- Li5N2ScTe [P4/mmm, no. 123], Sc_i^{×} center, 36 atoms per supercell: LDA displacement d_max of the most displaced host atom 0.782 angstrom
- As [Cmce], neutral As interstitial, 24-atom cell: PBE+D3(BJ) displacement d_max of the most displaced host atom 1.422 angstrom
- Ga5BAs6 [P3m1], neutral Li interstitial, 48-atom cell: PBEsol displacement d_max of the most displaced host atom 0.627 angstrom
- HfO8TiZr2 [I-4, no. 82], Zr_i^{×} center, 24 atoms per supercell: PBE displacement d_max of the most displaced host atom 0.289 angstrom